AlIrTcTa(110) surface (F-43m), 6.5 Å film by PBEsol → density of states within about 0.2 eV of the Fermi level 0.802 states/eV per atom
Fe6Ga2Al (C2/m), (100) surface, 3.9 Å film by r2SCAN+rVV10 (remark: doubtful: it includes the strain energy of another functional's geometry) → surface energy 2.17 J/m²
Sc5As4Se(010) surface (Immm), 8.1 Å film by rev-vdW-DF2 → work function 4.01 eV
Zn2BeTe2Se (Cm) by PBEsol → volume 24.1 Å³ per atom
Ni5GeS2 (I4/mmm), sheet, 2 layers by r2SCAN+rVV10 → mean distance to the nearest neighbour 2.265 Å, height between the outermost atoms 14.69 Å, mean spacing of the layers 8.559 Å
SnGa3Zn4La2 (C222) by PBEsol → density of states within about 0.4 eV of the Fermi level 0.277 states/eV per atom
shandite-type Sn2Co3Se2, neutral Se vacancy (V(Se)), 28-atom cell by r2SCAN+rVV10 → density of states within about 0.4 eV of the Fermi level 0.392 states/eV per atom, spin polarisation near the Fermi level -27.13 %, net spin moment of the cell 16.1 μB, largest spin moment on one atom 1.764 μB
SnS (Amm2), Cl-on-S substitution (Cl(S)) (4-fold site), 1 in 12 by r2SCAN+rVV10 → lattice constant a 3.927 Å, lattice constant b 9.448 Å, lattice constant c 8.278 Å, mean distance from the doped site to its 4 nearest neighbours 2.892 Å, change in volume per atom -0.060 %